First-principles data

r²SCAN gives an O atom (bonded to 2 In and 1 Zn; 2.90 Å from the defect) at an O vacancy holding two H (charge 0; as two H on metals; the missing O was bonded to 3 In and 1 Ga; nearest metals Ga at 1.9 Å, In at 2.3 Å, In at 2.6 Å, In at 2.6 Å and Ga at 3.3 Å) in amorphous In-Ga-Zn-O (In:Ga:Zn = 2:1:2) (remark: such values missed their lab check; a learned potential made the glass) a quadrupole coupling C_Q of ¹⁷O of 3.97 MHz and a field-gradient asymmetry η of 0.46.
LAK on r²SCAN geometries predicts that a Ga atom (bonded to 5 O at 1.87 to 2.11 Å) in Ga2O3 (amorphous) (quenched, defect-free, sample ID 1) (remark: such values missed their lab check; a learned potential made the glass) has a quadrupole coupling C_Q of ⁷¹Ga of -15.1 MHz.
HSE06 (relaxed in HSE06) predicts that N on O's site in amorphous In-Ga-Zn oxide (In:Ga:Zn = 2:1:1) (mean over sites, Fermi level at the conduction band minimum, against ½N2 and ½O2) (remark: a learned potential made the glass; not checked against measurements, and a related check on crystals missed) has a formation energy (charge +1) of 5.50 eV, a formation energy (charge 0) of 4.77 eV and a formation energy (charge -1) of 3.92 eV.
rev-vdW-DF2//r²SCAN+rVV10 predicts that the reaction O-H* + MoCl5 → O-MoCl4* + HCl at a full inhibitor layer of tris(dimethylamino)(methyl)silane (bound by SiMe(NMe2)3 + H* → SiC5H15N2* + C2H7N; 1.4 per nm²) on non-crystalline SiO2 with 4.1 surface OH groups per square nanometer (1.45 nm² surface unit cell) (remark: not checked against measurements; one patch of a glass that a learned potential made; the slab has a lower form) has a reaction energy (from the separated reactants to the separated products) of -0.07 eV.